formula  space group  functional  density of states within about 0.2 eV of the Fermi energy [states/eV per atom]  spin polarization P close to the Fermi level [%]
Sr2FeTaO6  P4/mmm  r2SCAN meta-GGA  0.144  -67.53